Calculated properties

| Crystal | System | Functional | Remark | Length of the reacting H–Cl bond in the transition-state structure [Å] | Length of the reacting Mo–O bond in the transition-state structure [Å] | Length of the reacting O–H bond in the transition-state structure [Å] | Length of the reacting Mo–Cl bond in the transition-state structure [Å] |
|---|---|---|---|---|---|---|---|
| amorphous SiO2 with 4.1 OH per nm² | reaction O-H* + MoO2Cl2 → O-MoO2Cl* + HCl at a full inhibitor layer of CF3COOH (bound by CF3COOH + OH* → C2O2F3* + H2O; 3.4 per nm²), 1.45 nm² cell | r²SCAN+rVV10 | one patch of a glass that a learned potential made; the slab has a lower form | 1.42 | 2.14 | 1.40 | 2.73 |